r2SCAN meta-GGA gives the (100) surface of FeCr2Te4 in C2/m (ending in half a plane of Fe over 2 Te) an outer atoms move out from slab middle (Fe) of -0.52 Å.

r2SCAN meta-GGA predicts that the (0001) surface of RuNb$_3$S$_6$ in P6$_3$22, no. 182 (top layer half a layer of Ru, then 3 S) has an outer atoms move out from slab middle (Ru) of -0.19 Å.

r2SCAN meta-GGA predicts that the (11$\bar{1}$) surface of Cr$_5$S$_8$ in C2/m, no. 12 (top layer S, then S and Cr) has an outer atoms move out from slab middle (S) of 0.03 Å.

r2SCAN meta-GGA gives the (110) surface of hawleyite (cadmium(II) sulfide) (top layer CdS, then CdS) an outer atoms move out from slab middle (Cd) of -0.46 Å and an outer atoms move out from slab middle (S) of 0.15 Å.

r2SCAN+rVV10 predicts that the (110) surface of SrTeO$_3$·H$_2$O in P2$_1$/c, no. 14 (top layer Te, then H) has an outer atoms move out from slab middle (Te) of -0.10 Å.

r2SCAN meta-GGA gives the (10$\bar{1}$1) surface of K$_8$Na$_3$Tl$_{13}$ in R$\bar{3}$m, no. 166 (top layer half a layer of Na, then 2 K) an outer atoms move out from slab middle (Na) of 0.09 Å.

r2SCAN meta-GGA gives the (10$\bar{1}$0) surface of 1:2 ordered perovskite barium calcium niobate (top layer half a layer of BaCaO, then 2 O) an outer atoms move out from slab middle (O) of -0.40 Å, an outer atoms move out from slab middle (Ba) of -0.25 Å and an outer atoms move out from slab middle (Ca) of -0.16 Å.

r2SCAN meta-GGA gives the (110) surface of sodium yttrium borohydride in C222$_1$, no. 20 (top layer Na, then 3 H) an outer atoms move out from slab middle (Na) of -0.88 Å.

r2SCAN meta-GGA gives Ba₂EuTaO₆ (112̄0) in R3̄ (top layer a half layer of O, then O) an outer atoms move out from slab middle (O) of -0.42 Å.

r2SCAN meta-GGA gives the (101) surface of T2-phase Ta$_5$GeB$_2$ (top layer half a layer of Ta, then Ta and B) an outer atoms move out from slab middle (Ta) of -0.11 Å.

r2SCAN meta-GGA gives the (100) surface of SrAuSn$_2$ in Cmcm, no. 63 (top layer SrAuSn$_2$, then SrAuSn$_2$) an outer atoms move out from slab middle (Sr) of -0.21 Å, an outer atoms move out from slab middle (Sn) of 0.20 Å and an outer atoms move out from slab middle (Au) of -0.21 Å.

r2SCAN+rVV10 gives the (001) surface of YTe$_2$ in P4/nmm, no. 129 (top layer Te, then Y) an outer atoms move out from slab middle (Te) of 0.10 Å.

r2SCAN+U gives the (10-14) surface of CrWF6 in R-3 (ending in F over F and CrWF2) an outer atoms move out from slab middle (F) of -0.20 Å.

r2SCAN meta-GGA predicts that the (01$\bar{1}$5) surface of SrCa$_2$V$_2$O$_8$ in R$\bar{3}$, no. 148 (top layer O, then O and O) has an outer atoms move out from slab middle (O) of -0.34 Å.

r2SCAN meta-GGA gives the (010) surface of Hf$_3$CN$_2$ in Immm, no. 71 (top layer Hf$_3$CN$_2$, then Hf$_3$CN$_2$) an outer atoms move out from slab middle (N) of 0.01 Å, an outer atoms move out from slab middle (C) of 0.04 Å and an outer atoms move out from slab middle (Hf) of -0.11 Å.

r2SCAN+rVV10 gives the (101) surface of CdZnTe$_2$ in I$\bar{4}$2d, no. 122 (top layer half a layer of Te, then Zn) an outer atoms move out from slab middle (Te) of 0.19 Å.